{"formula": "amorphous SiO2 with a surface OH density of 4.1 nm⁻²", "case": "reaction O-H* + O-Ga(NMe2)2* → (O)2Ga(NMe2)* + HNMe2 (later ligand exchange; following O-H* + Ga(NMe2)3 → O-Ga(NMe2)2* + HNMe2; the grafted Ga is bonded to one O and one OH of the surface), simulation cell of area 1.45 nm²", "xc": "HSE06-D3(BJ)//r2SCAN+rVV10", "remark": "one patch of a glass that a learned potential made; the starting surface has a lower form", "calculated gap of the thin slab with its surface states (before the step) [eV]": 4.11, "highest occupied level of the slab (before the step, relative to vacuum) [eV]": -5.63, "lowest unoccupied level of the slab (before the step, relative to vacuum) [eV]": -1.53, "calculated gap of the thin slab with its surface states (at the transition state) [eV]": 5.42, "calculated gap of the thin slab with its surface states (after the step, with any gaseous product gone) [eV]": 5.03, "highest occupied level of the slab (after the step, with any gaseous product gone, relative to vacuum) [eV]": -7.00}
{"formula": "bare β-Si3N4(0001)", "case": "etch step *Si + *NH2 + HBr(g) → *Si-Br + NH3(g) (HBr turning NH2 into NH3; once the site has reacted with 2 HBr), 1.50 nm² cell", "xc": "HSE06-D3(BJ)//r2SCAN+rVV10", "remark": "the surface is metastable, as it has a lower form", "calculated gap of the thin slab with its surface states (before the step) [eV]": 3.49, "highest occupied level of the slab (before the step, relative to vacuum) [eV]": -6.59, "lowest unoccupied level of the slab (before the step, relative to vacuum) [eV]": -3.10, "calculated gap of the thin slab with its surface states (at the transition state) [eV]": 2.40}